| compound | system | theory | remark | result |
|---|---|---|---|---|
| amorphous In-Ga oxide (In:Ga = 2:1) | In atom (neighbours O at 2.07, 2.11, 2.30, 2.30 and 2.55 Å; H at 1.76 Å; nearest metal In at 3.03 Å; 1.76 Å from the defect) at an O vacancy holding one H (charge -1; as H on metal; the missing O was bonded to 2 In and 1 Ga; nearest metals In at 1.6 Å, Ga at 1.8 Å, In at 2.2 Å, In at 3.5 Å and In at 3.5 Å) | r2SCAN meta-GGA | such values missed their lab check, which had only other elements; a learned potential made the glass; it may ionize in a larger cell; metals trap two of the electrons, and in HSE06 such forms are almost never as stable as charge +1 | ¹¹⁵In nuclear quadrupole coupling constant (C_Q) -438 MHz; η (EFG) 0.68 |
| amorphous In-Zn oxide (In:Zn = 5:1) | In atom (bonded to 6 O; 3.89 Å from the defect) at interstitial H (charge -1; as H on metal; nearest metals In at 1.8 Å, In at 2.3 Å, In at 2.5 Å, In at 3.1 Å and In at 3.1 Å) | LAK on r²SCAN geometries | such values missed their lab check, which had only other elements; a learned potential made the glass; usually not the lowest form at this charge; includes a lasting rearrangement of the glass | ¹¹⁵In nuclear quadrupole coupling constant (C_Q) -226 MHz |